DFT results

dissociation of adsorbed RhCl2 into adsorbed RhCl and Cl on CH-precovered Al/Rh-terminated RhAl(110) (7.9 CH/nm²), in-plane cell area 1.01 nm² by RPBE//rev-vdW-DF2 (remark: this method puts whole depositions too far uphill; the surface itself rearranges; the search may have missed a lower arrangement of the layer) → energy of reaction with all species adsorbed separately 0.14 eV
surface dissociation step CH3N* + * → CH2N* + H* on Al/Ru-terminated RuAl(110) by rev-vdW-DF2 (remark: not checked against measurements) → energy of reaction with all species adsorbed separately -0.25 eV